{"compound": "ordered CdTe0.75Se0.25", "space_group": "Pmm2, orthorhombic", "system": "fluorine incorporated on the tellurium sublattice, site 1c at 0.5 0 0.26, in the growth that favours it most", "method": "r2SCAN+rVV10 with HSE06 band edges", "defect formation energy of the +1 charge state for EF at the valence band edge [eV]": 0.39, "defect formation energy of the -1 charge state for EF at the valence band edge [eV]": 2.66}
{"compound": "La3FeInS7", "space_group": "P63", "system": "(10-10) surface, ending in half a plane of Fe over S, S, S, La, LaS, InS, La, S, S, S, S, La, InS, LaS, La, S, S, S, 2 Fe and S", "method": "r²SCAN", "surface energy per unit area [J m-2]": 0.59}
{"compound": "Ca3AlN3", "space_group": "P21/c", "system": "interstitial N", "method": "r2SCAN with HSE06 band edges", "remark": "further charges may be stable", "spectral width of the emission at T = 300 K (e⁻ capture, initial q = 0) [eV]": 0.64}
{"compound": "SrMnF6", "space_group": "R-3m, rhombohedral", "system": "(01-12) slab, F termination above 2 F, from the bulk band edges", "method": "HSE06", "ionization potential [eV]": 10.54}
{"compound": "BaCa2MgSi2O8", "space_group": "P-3, trigonal", "system": "(0001) slab, half a plane of BaO2 termination above Si, from the bulk band edges", "method": "HSE06", "ionization potential [eV]": 6.88}
{"compound": "CaSc2S4", "space_group": "Pnma, orthorhombic", "system": "scandium-on-calcium antisite defect", "method": "r2SCAN with HSE06 band edges", "ZPL position for hole capture by a center of charge 0 [eV]": 1.94, "Franck-Condon shift dFC for capture of a hole by a center of charge 0 [eV]": 0.22, "emission peak energy for radiative hole capture in charge state 0 [eV]": 1.72, "emission bandwidth at 300 K for hole capture by a center of charge 0 [eV]": 0.25}
{"compound": "lanthanum oxyorthosilicate", "space_group": "C2/c, monoclinic", "system": "nitrogen incorporated on the oxygen sublattice, site 8f at 0.12 0.22 0.31, in the growth that favours it most", "method": "r2SCAN with HSE06 band edges", "formation energy with the Fermi level at midgap [eV]": 1.27}
{"compound": "Sc5Te2", "space_group": "Cmcm, orthorhombic", "system": "(110) slab, Sc termination above Sc, Te, Sc and Sc", "method": "r²SCAN", "μ_loc (topmost Sc atoms) [μB]": 0.42}
{"compound": "InSb2S4F", "space_group": "C2/m", "system": "(20-1) surface, ending in F over In, from the bulk band edges", "method": "HSE06", "conduction band minimum below the vacuum level [eV]": 4.67}
{"compound": "BaCuP2O7", "space_group": "P-1, triclinic", "system": "(010) slab, 2 O termination above Cu", "method": "r²SCAN", "μ_loc (topmost Cu atoms) [μB]": 0.70}
{"compound": "cubic scandium nitride", "system": "magnesium incorporated on the scandium sublattice, in the growth that favours it most", "method": "r2SCAN with HSE06 band edges", "formation energy with the Fermi level at midgap [eV]": 0.73}
{"compound": "ScRh2Si2", "space_group": "I4/mmm, tetragonal", "system": "(101) slab, Sc termination above Rh", "method": "r²SCAN", "electron work function [eV]": 3.24}
{"compound": "monoclinic AlNbO4", "space_group": "C2/m", "system": "interstitial Al", "method": "HSE06", "(+/3+) CTL above the VBM [eV]": 3.50, "(+/3+) CTL below the CBM [eV]": 1.17, "(0/+) CTL above the VBM [eV]": 3.80, "(0/+) CTL below the CBM [eV]": 0.87}
{"compound": "Ba4In6O13", "space_group": "Iba2, orthorhombic", "system": "(100) slab, half a plane of O termination above O", "method": "r²SCAN", "average surface stress (fxx + fyy)/2 (positive in tension) [N/m]": 0.4}
{"compound": "zinc-blende GaAs", "space_group": "F-43m", "system": "C on As's site next to In on Ga's site", "method": "HSE06", "remark": "shallow levels aren't counted", "energetically favoured charge state throughout the gap [e]": -1}
{"compound": "TmCr4Al8", "space_group": "I4/mmm, tetragonal", "system": "(110) slab, half a plane of Cr termination above 2 Al", "method": "r²SCAN", "average surface stress (fxx + fyy)/2 (positive in tension) [N/m]": 1.4}
{"compound": "Rb3Ac2BiS6", "space_group": "C2/m", "system": "Ac on Rb's site, site 4g at 0 0.33 0", "method": "r2SCAN+rVV10 with HSE06 band edges", "remark": "further charges may be stable", "number of singly occupied orbitals in the +2 charge state": 0.00, "number of singly occupied orbitals in the +1 charge state": 1, "number of singly occupied orbitals in the 0 charge state": 0.00}
{"compound": "MnFe(BO3)2", "space_group": "P-1", "system": "(102) surface, ending in O over O and MnFeB2O2, from the bulk band edges", "method": "HSE06", "ionization potential [eV]": 7.50}
{"compound": "brookite titanium dioxide", "system": "titanium self-interstitial, in the growth that favours it most", "method": "r2SCAN with HSE06 band edges", "remark": "further charges may be stable", "defect formation energy of the +4 charge state for EF at the valence band edge [eV]": -12.25, "defect formation energy of the +3 charge state for EF at the valence band edge [eV]": -9.07, "defect formation energy of the +2 charge state for EF at the valence band edge [eV]": -5.78}
{"compound": "wurtzite zinc oxide", "system": "zinc-vacancy-assisted migration of zinc-site calcium, doubly negative", "method": "RPA+ on r2SCAN's orbitals", "remark": "this method missed its lab check", "migration barrier in the (0 0 1) plane [eV]": 1.27}
{"compound": "Al2SiTe", "space_group": "I-42d, tetragonal", "system": "nitrogen incorporated on the tellurium sublattice, in the growth that favours it most", "method": "r2SCAN+rVV10 with HSE06 band edges", "defect formation energy of the 0 charge state for EF at the valence band edge [eV]": 3.88, "defect formation energy of the -1 charge state for EF at the valence band edge [eV]": 3.93}
{"compound": "Sr3Mg2Cu2As4", "space_group": "P-3m1, trigonal", "system": "copper vacancy", "method": "r2SCAN with HSE06 band edges", "(−/0) CTL above the VBM [eV]": 0.02, "(−/0) CTL below the CBM [eV]": 0.98}
{"compound": "ZnGaAlO4", "space_group": "Imma", "system": "O vacancy, site 8i at 0.23 0.25 0.02", "method": "r2SCAN with HSE06 band edges", "remark": "further charges may be stable", "number of singly occupied orbitals in the +2 charge state": 0.00, "number of singly occupied orbitals in the +1 charge state": 1, "number of singly occupied orbitals in the 0 charge state": 0.00}
{"compound": "sodium gallium hydride", "space_group": "Cmcm, orthorhombic", "system": "(100) slab, H termination above NaGaH2, from the bulk band edges", "method": "r²SCAN", "conduction band minimum below the vacuum level [eV]": 1.71}